Simulation summary

| formula | space group | case | method | remark | result |
|---|---|---|---|---|---|
| cubic SiC | F-43m, no. 216 | under uniaxial strain perpendicular to (111), in-plane lattice parameters fixed | RPBE | not checked against measurements | ideal strength with lateral strains fixed at zero (first peak in true stress) 42.5 GPa; engineering tensile strain at peak stress 15 % |
| cubic AlAs | F-43m, no. 216 | under uniaxial strain perpendicular to (100), in-plane lattice parameters fixed | HSE06 on r²SCAN geometries | not checked against measurements | uniaxial-strain theoretical strength σth (estimated at the strain of the r²SCAN stress peak) 26.6 GPa |